the reaction AlH(CH3)2* → AlH(CH3)* + CH3* on Al/Rh-terminated RhAl(110) precovered with 7.9 CH3 per nm², 1.01 nm² cell by optB88-vdW//rev-vdW-DF2 (remark: the same calculation in rev-vdW-DF2 missed its lab check on clean surfaces' barriers; the surface itself rearranges; the layer rearranges into a higher form than its reference, and a lower one may exist) → forward activation barrier from the adsorbed reactant 1.36 eV, activation energy of the reverse reaction from the separately adsorbed products 0.83 eV, transition-state energy relative to the gas-phase reactant 0.75 eV
AlH(CH$_3$)$_2$* dissociation to AlH(CH$_3$)* and CH$_3$* on the Al-terminated RuAl(100) surface at a precoverage of 13.0 F nm⁻², slab cell with a surface area of 1.07 nm² by optB88-vdW//rev-vdW-DF2 (remark: the same calculation in rev-vdW-DF2 missed its lab check on clean surfaces' barriers; the surface itself rearranges; the barrier may be too high, as the path starts above the reactants' lowest state; the saddle has no imaginary mode on a rigid slab; the layer rearranges into a higher form than its reference, and a lower one may exist; the saddle is mainly another motion than the bond's breaking) → forward activation barrier from the adsorbed reactant 1.23 eV
the reaction SiH(CH3)3* → SiH(CH3)2* + CH3* on Ru(0001) precovered with 5.9 CH3 per nm², 1.02 nm² cell by optB88-vdW//rev-vdW-DF2 (remark: the same calculation in rev-vdW-DF2 missed its lab check on clean surfaces' barriers; an adsorbed state may be short-lived; only an estimate, as no saddle converged) → forward activation barrier from the adsorbed reactant 0.72 eV
the reaction H2O* → OH* + H* on Mo(321) precovered with 2.4 (Cp) per nm², 1.67 nm² cell by optB88-vdW//rev-vdW-DF2 (remark: the same calculation in rev-vdW-DF2 missed its lab check on clean surfaces' barriers; the layer has a lower arrangement that the search missed) → forward activation barrier from the adsorbed reactant 0.39 eV
nitrogen loss from adsorbed N$_2$O (N$_2$O* → NO* + N*) on the Ir(111) slab carrying 1.9 preadsorbed C5H4Me groups per nm², slab cell with a surface area of 1.61 nm² by optB88-vdW//rev-vdW-DF2 (remark: the same calculation in rev-vdW-DF2 missed its lab check on clean surfaces' barriers; the barrier may be too high, as the path starts above the reactants' lowest state) → forward activation barrier from the adsorbed reactant 0.65 eV, activation energy of the reverse reaction from the separately adsorbed products 1.60 eV, transition-state energy relative to the gas-phase reactant -0.26 eV
the reaction CCHNH* → CCHN* + H* on Co/Si-terminated CoSi2(110) by r2SCAN+rVV10//rev-vdW-DF2 (remark: the same calculation in rev-vdW-DF2 missed its lab check) → forward activation barrier from the adsorbed reactant 1.29 eV
reaction Rh(acac)(cod)* → Rh(CH3C(O)CHC(CH2)O)(cod)* + H* on Rh(211) precovered with 11.2 H per nm², 1.78 nm² cell, acac: acetylacetonate, cod: 1,5-cyclooctadiene by optB88-vdW//rev-vdW-DF2 (remark: the same calculation in rev-vdW-DF2 missed its lab check on clean surfaces' barriers) → forward activation barrier from the adsorbed reactant 0.42 eV
reaction Ni(iPr-dad)2* → Ni(iPr-dad)* + iPr-dad* on Ni/Si-terminated NiSi(010) (axes b < a < c), iPr-dad: 1,4-diisopropyl-1,4-diazabutadiene by r2SCAN+rVV10//rev-vdW-DF2 (remark: the same calculation in rev-vdW-DF2 missed its lab check; the surface itself rearranges; the barrier may be far too high, as the path may not begin at the reactant's lowest pose; the saddle is mainly another motion than the bond's breaking) → forward activation barrier from the adsorbed reactant 0.71 eV, transition-state energy relative to the gas-phase reactant -3.19 eV
surface reaction Si$_2$Cl$_6$(a) → SiCl$_2$SiCl$_3$(a) + Cl(a) on the Si termination of NbSi$_2$(10$\bar{1}$2) in the presence of 13.7 preadsorbed Si atoms per nm², slab cell with a surface area of 1.53 nm² by optB88-vdW//rev-vdW-DF2 (remark: the same calculation in rev-vdW-DF2 missed its lab check on clean surfaces' barriers; the layer has a lower arrangement that the search missed) → forward activation barrier from the adsorbed reactant 0.23 eV, transition-state energy relative to the gas-phase reactant -0.56 eV
Ni(iPr-amd)2* → Ni(CH$_3$CH(CH$_2$)NC(CH$_3$)NCH(CH$_3$)CH$_3$)(iPr-amd)* + H* on Al/Ni-terminated NiAl(110) precovered with 4.9 C$_2$H$_5$ per nm², 1.64 nm² cell, iPr-amd: N,N'-diisopropylacetamidinate by optB88-vdW//rev-vdW-DF2 (remark: the same calculation in rev-vdW-DF2 missed its lab check on clean surfaces' barriers; the barrier may be too high, as the path starts above the reactants' lowest state) → forward activation barrier from the adsorbed reactant 2.31 eV, transition-state energy relative to the gas-phase reactant 0.96 eV
CH$_3$CCHC(CH$_2$)O* → CH$_2$CCHC(CH$_2$)O* + H* on Al/Cu-terminated η2-CuAl(001) (axes b < c < a) by r2SCAN+rVV10//rev-vdW-DF2 (remark: the same calculation in rev-vdW-DF2 missed its lab check) → forward activation barrier from the adsorbed reactant 1.41 eV
decomposition of surface-bound cyclopentadienyl into an adsorbed CCHCHCHCH ring and one hydrogen adatom on the aluminum-terminated (10$\bar{1}$1) face of Ni$_2$Al$_3$ by RPBE//rev-vdW-DF2 (remark: a much lower path may exist) → forward activation barrier from the adsorbed reactant 1.70 eV
the reaction AlH2(iPr-amd)* → AlH2* + iPr-amd* on Al/Cu-terminated θ-CuAl2(101), iPr-amd: N,N'-diisopropylacetamidinate by RPBE//rev-vdW-DF2 (remark: the reactant is unbound in this method, so this means little) → forward activation barrier from the adsorbed reactant 1.12 eV
reaction Rh(CH2CHCH2)(CO)2* → Rh(CH2CCH2)(CO)2* + H* on Si-terminated MnP-type RhSi(011) (axes b < a < c) precovered with 7.6 CH3 per nm², slab cell with a surface area of 1.58 nm² by RPBE//rev-vdW-DF2 (remark: the layer rearranges into a higher form than its reference, and a lower one may exist; the barrier may be far too high, as the path may not begin at the reactant's lowest pose; the search may have missed a lower arrangement of the layer; the barrier may be too low, as DFT didn't follow the whole path; the reactant is unbound in this method, so this means little) → forward activation barrier from the adsorbed reactant 1.59 eV
surface step Ti(C$_6$H$_6$)$_2$* → Ti(C$_6$H$_6$)* + C$_6$H$_6$* on Si-terminated C54-TiSi$_2$(111) with a preadsorbed N(CH$_3$)$_2$ coverage of 3.9 nm⁻², slab cell with a surface area of 1.82 nm² by rev-vdW-DF2 (remark: this method missed its lab check on clean surfaces' barriers; the barrier may be too high, as the path starts above the reactants' lowest state; the layer rearranges into a higher form than its reference, and a lower one may exist; the search may have missed a lower arrangement of the layer; DFT didn't follow the whole path) → forward activation barrier from the adsorbed reactant 2.12 eV, transition-state energy relative to the gas-phase reactant 1.60 eV
the reaction Zr(CH3CH(CH2)CH3)Br3* → Zr(CH3C(CH2)CH3)Br3* + H* on Al-terminated D023-ZrAl3(110) by r2SCAN+rVV10//rev-vdW-DF2 (remark: the same calculation in rev-vdW-DF2 missed its lab check; the barrier may be too low, as DFT didn't follow the whole path) → forward activation barrier from the adsorbed reactant 0.53 eV
*Hf(NH2)F4 → *Hf(NH)F4 + *H on the Hf/N-terminated HfN(100) facet by rev-vdW-DF2 (remark: this method missed its lab check) → forward activation barrier from the adsorbed reactant 1.27 eV
CHC* → C2* + H* on Ru/Si-terminated CsCl-type RuSi(110) with 14.4 Si/nm² preadsorbed, slab cell with a surface area of 0.97 nm² by optB88-vdW//rev-vdW-DF2 (remark: the same calculation in rev-vdW-DF2 missed its lab check on clean surfaces' barriers; an adsorbed state may be short-lived; the barrier may be too high, as the path starts above the reactants' lowest state; the surface itself rearranges) → forward activation barrier from the adsorbed reactant 1.92 eV
cleavage of the ring–SiH$_3$ bond in cyclo[C(CH$_3$)(SiH$_3$)CHCHCHCH]*, giving (MeCp)* and SiH$_3$*, on the (021) face of ZrSi$_2$ terminated by Si (axes c < a < b) by optB88-vdW//rev-vdW-DF2 (remark: the same calculation in rev-vdW-DF2 missed its lab check) → forward activation barrier from the adsorbed reactant 0.62 eV, transition-state energy relative to the gas-phase reactant -0.56 eV
the reaction CH2C(O)CHCHCHC* → CH2C(O)CCHCHC* + H* on Pt(111) by RPBE//rev-vdW-DF2 → forward activation barrier from the adsorbed reactant 0.38 eV